Calculated properties

formula; space group; case; theory; remark; top optical phonon [cm-1]
In2GaAsSb2; P3m1; +2% uniaxial strain along [1-100], other dimensions held; PET-OMat-S (machine-learned potential); without LO-TO splitting; 194
rhombohedral Mg2ZrGeO6; R3, rhombohedral; -; PBE; without LO-TO splitting; 657
cubic ordered In0.75Ga0.25N; P-43m, cubic; -; PBE+D3; without LO-TO splitting; 586
trigonal GaAlSbBi; P3m1, trigonal; (0001) plane strained biaxially by -0.75%; PBE; without LO-TO splitting; 301